Calculated properties

Crystal & System & Functional & Remark & Result \\
\hline
unsupported 3-cation-layer ZrO2 (211) slab cleaved from the antipolar Pbca phase & indices based on a 10.1 × 5.3 × 5.1 Å unit cell, bare surfaces & one-shot HSE06 on r2SCAN+rVV10 orbitals and geometries & this method missed its lab check; the k-mesh can miss a band edge & ionisation potential from the bulk valence band maximum averaged over the two faces 8.16 eV \\
free-standing Hf0.5Zr0.5O2 slab (parent phase: monoclinic P21/c, orientation: (001), cation layers: 6) & alternating planes of hafnium and zirconium, uptake of 1 NH3 per 27 Å² cell on each face & HSE06 on r2SCAN+rVV10 geometries & this method missed its lab check; sensitive to the arrangement of H; the k-mesh can miss a band edge & ionization energy from the bulk VBM at the surface with the higher vacuum level 7.29 eV; bulk-based ionization potential (IP) of the surface with lower E_vac 7.13 eV \\
free-standing HfO2 slab (parent phase: monoclinic P21/c, orientation: (100), cation layers: 6) & ε_xx = ε_yy = +3%, clean slab & one-shot HSE06 on r2SCAN+rVV10 orbitals and geometries & this method missed its lab check; the k-mesh can miss a band edge & ionisation potential from the bulk valence band maximum averaged over the two faces 8.66 eV \\